Simulation summary

[r²SCAN] vanadium pentoxide (#12): hole effective mass at 15° from the c* axis = 1.1 m_0, valence-band hole effective mass at an angle of 15° to a = 9.8 m_0, hole effective mass along the b axis = 29 m_0
[r²SCAN] LaNiPtSn2 (P4/nmm): ⟨q_Bader⟩(La) = 1.58 e, ⟨q_Bader⟩(Ni) = -0.67 e, ⟨q_Bader⟩(Pt) = -1.10 e, ⟨q_Bader⟩(Sn) = 0.10 e
[r²SCAN] CaIrIn2 (Cmcm): formation enthalpy = -0.6 eV per atom
[r²SCAN] Y6Rh2Sn (#71): NN Rh–Rh separation = 2.66 Å, shortest Y–Rh bond length = 2.73 Å, shortest Y–Sn bond length = 3.13 Å
[r²SCAN] Sc2IrO6 (#136): conduction-band effective mass = 2.00 m_0
[r²SCAN] ZrRuAl (#63): spectral reflectance R(λ) at 450 nm = 48 %, spectral reflectance R(λ) at 550 nm = 50 %, spectral reflectance R(λ) at 633 nm = 47 %, spectral reflectance R(λ) at 650 nm = 47 %
[r²SCAN] Mg2Pd3In2 (#166): size of the In NMR quadrupolar coupling C_Q = 225 MHz, highest-frequency In NQR line = 37.5 MHz
[r²SCAN+rVV10] SrSb2S4 (#14): calculated band gap E_g = 1.7 eV
[r²SCAN+rVV10] C7H6FNO4 (#15): ⟨q_Bader⟩(C) = 0.66 e, ⟨q_Bader⟩(H) = 0.42 e, ⟨q_Bader⟩(O) = -1.24 e, ⟨q_Bader⟩(N) = -1.38 e, ⟨q_Bader⟩(F) = -0.79 e
[r²SCAN] Pd2In2Sn (#59): calculated band gap E_g = 0.0 eV
[r²SCAN] SrPd3Si2 (Imma): dip position in the reflection spectrum = 650 nm, minimum reflectance of the dip = 38 %
[r²SCAN] Au4Zn3Ga (#139): elastic constant C11 = 172 GPa, elastic constant C12 = 90.1 GPa, elastic constant C13 = 125 GPa, elastic constant C33 = 132 GPa, elastic constant C44 = 34.9 GPa, elastic constant C66 = 5.4 GPa